compound & case & method & remark & (+1/0) charge transition level above the VBM of amorphous ZrO$_2$ [eV] & E$_c$ − E(+1/0), amorphous ZrO$_2$ [eV] & (+1/0) charge transition level above the VBM of amorphous Al$_2$O$_3$ [eV] & E$_c$ − E(+1/0), amorphous Al$_2$O$_3$ [eV] \\
\hline
interstitial H near the interface of amorphous ZrO2 on amorphous Al2O3 & 3.3 Å into the amorphous ZrO2 from interface 1, bonded to 1 O at charge +1, bonded to 2 Zr at charge -1 & DFT-HSE06 & one site in one model; one charge is only metastable; the glass itself may hold the carrier; this method missed its lab check & 5.81 & -0.75 & 5.85 & -0.41 \\